DFT results

PET-OMat-S (machine-learned potential) run on tetragonal thallium indium ditelluride (#140), -3% biaxial strain in the (100) plane finished: strain-induced change in total energy = 7.579 meV atom⁻¹, average in-plane stress (tensile positive) = -1.250 GPa
DFT-PBEsol run on tetragonal Ni2MoCrTi4 (#123) finished: calculated band gap = 0.0 eV
DFT-r2SCAN run on tetragonal Al5SiS4 (#87) (remark: doubtful: this method may have relaxed the cell to another structure than the given one) finished: E_f = -0.5 eV/atom
MACE-MPA-0+D3(BJ) (machine-learned potential) run on monoclinic lithium orthoniobate (Li3NbO4) (#12) finished: bulk elastic modulus = 110 GPa
PET-OMat-S (machine-learned potential) run on rhombohedral Cu3LiNa2Ge6 (#155) finished: V/N = 22 Å³/atom
PBEsol+SOC run on orthorhombic CuNa2Br4 (#65) finished: density of states within about 0.2 eV of the Fermi energy = 0.506 states/eV per atom, highest spin magnetic moment among all atomic sites = 0.441 μ_B, maximum absolute m_orb over all atomic sites = 0.031 μ_B
DFT-r2SCAN run on B2 AlPd (#221) finished: mass density = 7.792 g/cc, ⟨dNN⟩ = 2.643 Å, a = 3.052 Å, avg. NN distance at the Al site (8 neighbors) = 2.643 Å; vs experiment: density 7.812 g/cm³ (cubic, phase stable above 1128 K, X-ray), a = 3.03 Å (B2, phase stable above 700 C)
DFT-r2SCAN run on LaCoSi2 (Cmcm) (remark: doubtful) finished: V/N = 18 Å³/atom
DFT (LDA) run on monoclinic CuZn2La2 (#12) finished: density of states within about 0.2 eV of the Fermi energy = 0.764 states/eV per atom
DFT-HSE06 run on orthorhombic strontium magnesium fluoride (SrMgF4) (#63) finished: a = 4.038 Å, b = 14.81 Å, c lattice constant = 5.540 Å, mass density = 3.766 g/cc, ⟨dNN⟩ = 2.049 Å; vs experiment: density 3.9 g/cm³ (X-ray density, X-ray powder diffraction)
WC run on orthorhombic PtTi5 (#65), +3% uniaxial strain along [010] finished: density of states within about 0.2 eV of the Fermi energy = 1.238 states/eV per atom
rVV10 run on Xe (Fm-3m) finished: V/N = 54 Å³/atom